Calculated properties

* uncovered (110) surface of SnO2 with the rutile structure, ordered monolayer of the carboxylic acid C3H6O2 (R-COOH → RCOO* + H*, R = ethyl, H* on a surface anion): rev-vdW-DF2 (remark: this kind of calculation missed its lab check; sensitive to the slab's thickness; at one density or more, not every molecule is bonded to the surface; at one density or more, protons moved, so the layer isn't quite the equation's product) packing density with the lowest energy per molecule (out of 2.33, 3.11 and 4.66) 2.33 molecules/nm²